At the hybrid DFT (HSE06) level, the (11-20) surface of Mg3In2Se6 (R3) (ending in MgSe over Mg2Se2, from the bulk band edges) shows an ionization potential (IP) of 6.20 eV.
At the r2SCAN+rVV10 level, the C_N + N_C antisite pair in Y₆CN₂ (C2/m) (charge: 0) shows a defect formation energy E_form of a closely spaced antisite pair of -0.07 eV.
According to hybrid DFT (HSE06), the (101̄) facet of AsS₂ (P2₁) (outermost layer S, subsurface S and As₂S₂, from the bulk band edges) has an ionization potential (IP) of 6.08 eV.
According to r2SCAN with HSE06 band edges, Ti on the Hf site (Ti_Hf) in ordered Hf₀.₅Ti₀.₅O₂ (P2/c) has a number of unpaired electrons (q = +3) of 1, a number of unpaired electrons (q = +2) of 0.00, a number of unpaired electrons (q = 0) of 0.00 and a number of unpaired electrons (q = -1) of 1.